reaction MoO2(acac)2* → MoO2(CH3C(O)CC(CH3)O)(acac)* + H* on Mo(110) precovered with 1.1 acac per nm², 1.75 nm² cell, acac: acetylacetonate
functional: RPBE//rev-vdW-DF2
remark: the program warned about an electronic state; the barrier may be far too high, as the path may not begin at the reactant's lowest pose; the search may have missed a lower arrangement of the layer
energy barrier for the surface reaction from the adsorbed initial state: 0.63 eV

zinc-blende ZnS, Al hopping between interstitial positions, path: the lowest for long-range travel, charge +1
functional: DFT (PBEsol)
remark: a rival form or path lies close; not checked against measurements
activation volume for migration (positive when the barrier increases with pressure): 4.4 Å³
lowest slope of migration energy vs. tensile biaxial strain in the (001) plane among hop orientations: -20 meV/%
maximum ∂E_m/∂ε_biax over orientations, (001) plane, tensile strain positive: -12 meV/%
minimum strain derivative of the migration barrier over orientations, uniaxial stress along [110] (tensile strain positive): -39 meV/%
maximum strain derivative of the migration barrier over orientations, uniaxial stress along [110] (tensile strain positive): 27 meV/%

C (Fd-3m), Mg on C's site next to a vacancy of C, charge -3, spin 1/2, about Ci symmetry, nucleus: Mg with 6 C at 2.05 to 2.07 Å, part of the defect, 2.06 Å from the atom with the most spin
functional: HSE06 hybrid DFT
remark: the isotropic part lacks core polarization
isotropic hyperfine constant a(²⁵Mg): 9.72 MHz
²⁵Mg axial hyperfine parameter b (A∥ = a + 2b): -0.23 MHz

O_i in amorphous InGaZnO4 with a low mass density of 5.24 g/cm³, at a site where it rests at charge 0 as a peroxide ion, with O bonded to Ga at 1.94 Å, Ga at 1.97 Å, and O bonded to Zn at 1.97 Å, In at 2.34 Å, Fermi level at the conduction band minimum, against ½O2
functional: HSE06 (relaxed in HSE06)
remark: a learned potential made the glass; not checked against measurements, and a related check on crystals missed; one site in one model; a lower form exists; includes a lasting rearrangement of the glass
energy of formation for charge state -2: -0.91 eV

monoclinic gallium oxide, C substitutional on O complexed with an O vacancy (C_{O}–V_{O}), on O bonded to 3 Ga at 1.91 Å on average and O bonded to 4 Ga at 2.01 Å on average, magnetization 0 μB per cell at charge +2 and 1 μB per cell at charge +1, not the lowest-energy form at charge +2
functional: HSE06 hybrid DFT
remark: one charge is never the lowest (negative U)
mass-weighted lattice relaxation ΔQ between the +2 and +1 charge states: 1.85 amu^½ Å
maximum atomic displacement between charge states +2 and +1: 0.12 Å

Ti(CH3)Cl3 + (CH3)3CNH2 → Ti((CH3)3CNH)(CH3)Cl2 + HCl (protonolysis, gas phase)
functional: transition-state theory with Eckart tunneling on ωB97M-V//ωB97X-D3(BJ)
remark: this method missed its lab check on rates
log10 of the ratio of reaction rate to collision rate at 100 °C in the high-pressure limit: -13.8
log10 of the ratio of reaction rate to collision rate at 200 °C in the high-pressure limit: -12.1
log10 of the ratio of reaction rate to collision rate at 300 °C in the high-pressure limit: -11.0
log10 of the ratio of reaction rate to collision rate at 400 °C in the high-pressure limit: -10.3

all-amorphous ZrO2-on-Al2O3 stack, O atom (bonded to 4 Zr at 2.11 to 2.50 Å; 2.1 Å from the defect's centre; 4.4 Å into the amorphous ZrO2 from the interface) at an O vacancy (charge +2; 5.5 Å into the amorphous ZrO2 from the interface) in a stack
functional: r2SCAN ΔSCF on HSE06 geometries
remark: atoms' shifts narrowly missed their lab check; one small model of the interface; includes a wider rearrangement of the stack
ΔE_B(O 1s) referenced to the average line position inside the a-ZrO2 layer without the defect: 0.64 eV

bare Si0.5Ge0.5(100), with buckled dimers (p(2×2)), surface Si atom (bonded to 3 Ge, and to C of the adsorbate; 0.4 Å below the adsorbate-free surface's top heavy atom) beside reacted GaMe3 (split into C2H6Ga (on Ge) and CH3 (on Si)), coverage 0.82 per nm²
functional: r2SCAN ΔSCF on r2SCAN+rVV10 geometries
remark: its lab check passed, but had no case like this; one random arrangement of the alloy; other products may be lower
binding energy E_b of the silicon 2p3/2 level with respect to the vacuum level of the surface without adsorbates (calibrated to one measured line): 104.32 eV
Si 2p3/2 CLS relative to the substrate component: 0.11 eV
initial-state contribution to the Si 2p3/2 core-level shift relative to the substrate peak: -0.06 eV
final-state contribution to the Si 2p3/2 core-level shift relative to the substrate peak: 0.17 eV